{"compound": "monoclinic Cr(O2)F2", "space_group": "C2/m", "method": "r2SCAN+rVV10", "electron mass within layers [m_e]": 1.1, "electron density of states mass [m_e]": 4.9, "effective density of conduction states at 300 K [per cm³]": 2.7e+20, "distance to the next conduction band of its spin [eV]": 1.71, "hole mass [m_e]": 1.1, "hole mass within layers [m_e]": 0.72}
{"compound": "triclinic Cu2NiBr8", "space_group": "P-1", "method": "r2SCAN+U+rVV10", "electron mass within layers [m_e]": 5.5, "electron density of states mass [m_e]": 8.6, "effective density of conduction states at 300 K [per cm³]": 6.3e+20, "distance to the next conduction band of its spin [eV]": 0.02, "hole mass [m_e]": 3.1, "hole mass within layers [m_e]": 2.2}